First-principles data

binary-encounter-Bethe (BEB) theory on G0W0 levels//ωB97X-D3(BJ) gives gaseous InH(OtBu) (name: (tert-butoxo)hydridoindium) (remark: this method missed its lab check) a peak total electron-impact ionization cross section of 18.7 Å².
rev-vdW-DF2 gives the band of the Cu-O stretch of O bonded to three Cu and Hf (mixed with the antisymmetric Hf-O stretch of O bonded to three Cu and Hf; the lower in wavenumber of 2 such; one mode per cell) at the reacting site after the step HfCl4 → HfCl3* + Cl* on bare Cu₂O(111) surface (computational cell 1.2 nm² in area) (remark: not checked against measurements; another termination may be more stable; the product may have lower forms) an infrared intensity (per cell, field normal to the surface) of 0.2 km/mol.
HSE06 on r2SCAN geometries predicts that Ti replacing Al at an edge-type threading dislocation with an a-type Burgers vector in aluminium nitride in P6₃mc (Burgers vector 1/3⟨11-20⟩, line along [0001], glide plane (1-100), core structure: 4 ring, one defect per 10.0 Å of line) (remark: not checked against measurements) has a most stable charge state (at the core, Fermi level at mid-gap) of 0.00 e, a most stable charge state (in the bulk, Fermi level at mid-gap) of 1 e, a transition level above the bulk valence band (+1/0, at the core) of 2.49 eV, a transition level above the bulk valence band (+1/0, in the bulk) of 3.54 eV and a transition level above the bulk valence band (0/-1, in the bulk) of 4.93 eV.
DFT-r2SCAN gives an O atom (of a hydroxyl; neighbours In at 2.15 Å (which has 5 O), In at 2.34 Å (6 O), In at 2.52 Å (5 O); H at 0.978 Å; 0.98 Å from the defect) at interstitial H (charge +1; as a hydroxyl; nearest metals In at 2.6 Å, In at 2.7 Å, In at 2.8 Å, In at 2.9 Å and Ga at 3.1 Å) in amorphous In-Ga-Zn oxide (In:Ga:Zn = 4:2:3) (remark: not checked against measurements; a learned potential made the glass; without the cell's charged background, about 0.2 eV higher per unit of positive charge; with the core hole its sign may differ) an initial-state O 1s binding-energy shift (relative to its element's mean in the defect-free film) of 1.24 eV and an initial-state O 1s binding-energy shift (relative to the same atom without the defect) of 1.56 eV.
TASK on r2SCAN geometries gives BAs (F-43m) with Se on 3.12% of the As sites (1.1×10²¹ cm⁻³) (periodic array of neutral dopants, at the undoped r2SCAN lattice, no spin-orbit coupling) (remark: not checked against measurements) a Fermi level above the conduction band edge of 0.295 eV.
r2SCAN+rVV10 predicts that the reaction Si-N + HBr → Si-Br + H-N of one molecule with one Si-N bond in amorphous SiOCN network in which 11% of the atoms are hydrogen (simulation cell Si₄₀O₄₀N₁₈C₁₀H₁₄) (cleavage of one typical 1.73 Å bond between the attacked Si (bonded to 3 O, 1 N) and N (bonded to 3 Si, at 115° and 122° to the cleaved bond)) (remark: not checked against measurements; the glass is a bond-switching model) has an energy of the molecule beside the bond before it reacts (relative to the free gas and the empty glass) of -0.47 eV.
DFT-HSE06 gives a germanium-on-phosphorus substitution (Ge(P)) in indium monophosphide (charge 0, spin 1/2, about C1 symmetry, nucleus: P with 4 In at 2.55 to 2.58 Å, 4.13 Å from the atom with the most spin) (remark: sensitive to the k-mesh) a net spin on the atom (in its Voronoi cell) of 0.041 electrons, a net s spin on the atom (in its PAW sphere) of 0.001 electrons and a net p spin on the atom (in its PAW sphere) of 0.024 electrons.
DFT-r2SCAN predicts that an O atom (bonded to 2 In and 1 Ga at 1.88 to 2.14 Å) in amorphous In-Ga-O with In:Ga = 3:1 (non-defective cell, melt-quench realization 6) (remark: such values missed their lab check; a learned potential made the glass) has a quadrupole coupling C_Q of ¹⁷O of 4.62 MHz and a field-gradient asymmetry η of 0.78.
transition-state theory on PBEsol with r2SCAN+rVV10's prefactor predicts that one adsorbed Ti atom on a (111)-oriented Ag substrate compressed by 1.5% along both in-plane directions (remark: not checked against measurements; only a scale, as the barrier is under 3 kT) has a rate per path of hopping in the easiest direction (25 °C) of 7.3e+11 s⁻¹, a rate per path of hopping in the easiest direction (100 °C) of 8.6e+11 s⁻¹, a rate per path of hopping in the easiest direction (250 °C) of 1e+12 s⁻¹ and a rate per path of hopping in the easiest direction (400 °C) of 1.2e+12 s⁻¹.
LC-ωPBE-D3(BJ)/SMD//B3LYP-D4 gives the aqueous oxidation of the Si-P bond of Si(OH)3-PH2 (a cluster model of phosphorus-doped silicon) by peracetic acid (3 extra explicit H2O, [etchant] = 1 M, multistep oxidation pathway) (remark: this method missed its lab check; B3LYP-D4 and ωB97M-V disagree, so the saddle may be misplaced) a Gibbs energy barrier at 25 °C (largest rise from the reactants or any minimum reached first) of 105.9 kJ/mol and a log10 of the Eyring rate per bond in s⁻¹ (25 °C, 1 mol/L of etchant) of -5.8.
r2SCAN on HSE06 geometries gives Ti on Ga's site in zinc-blende GaP in F-43m (charge 0, spin 1/2, about D2 symmetry, nucleus: Ga with 4 P at 2.35 to 2.36 Å, 3.89 Å from the atom with the most spin, mean of 4 alike) a net spin on the atom (in its Voronoi cell) of 0.011 electrons.
PBEsol with a finer k-mesh on r2SCAN+rVV10 geometries predicts that a ferroelectric o-phase (Pca21) ZrO₂ (001) layer between two grounded Mo (110) contacts (8 cation planes thick, bcc Mo strained to fit the film, abrupt single-domain model, polarization counted from cubic fluorite, with 1/2 O removed and 1/2 N added for each outermost cation at its top interface, at the top electrode) (remark: the same calculation in r2SCAN+rVV10 missed its lab check; includes any change in the interface's bonding) has a change in the electron barrier on polarization switching (pointing away from the electrode minus toward it) of 0.55 eV.